Simulation summary

When VNi14Si [P4/mmm] is calculated with r2SCAN meta-GGA, the field gradient Vzz (V) is -0.99 ×10²¹ V/m², the field gradient's asymmetry (V) is 0.00, the quadrupole coupling size (V) is 1.25 MHz, the highest NQR line (V) is 0.267 MHz, the field gradient Vzz (Si) is -0.37 ×10²¹ V/m² and the field gradient's asymmetry (Si) is 0.00.
We ran r2SCAN meta-GGA on Ca3Zn3Si [C2/m] and found that its elastic constant (C11) is 73.8 GPa, its elastic constant (C12) is 34.4 GPa, its elastic constant (C13) is 24.2 GPa, its elastic constant (C22) is 77.8 GPa, its elastic constant (C23) is 30.8 GPa and its elastic constant (C33) is 82.6 GPa.